## hafnium dioxide (Pca21), Sc replacing Hf, charge +1, spin 1, about C1 symmetry
r2SCAN on HSE06 geometries results
remark: a lower, rearranged state exists; the electron may be partly the host's own
summed spin population Σρ(Hf): -0.06 electrons
summed spin population Σρ(O): 2.08 electrons
summed spin population Σρ(Sc): -0.02 electrons

## HZO (Pc), complex of N replacing O and N replacing O, polar orthorhombic phase, Hf and Zr in alternate (001) planes, charge +1, spin 1/2, on the O site with 1 Hf and 2 Zr at a mean 2.11 Å and the O site with 1 Hf and 2 Zr at a mean 2.11 Å, about C1 symmetry
DD-PBE0 on HSE06 geometries results
summed spin population Σρ(Hf): 0.04 electrons
summed spin population Σρ(N): 0.84 electrons
summed spin population Σρ(O): 0.08 electrons
summed spin population Σρ(Zr): 0.04 electrons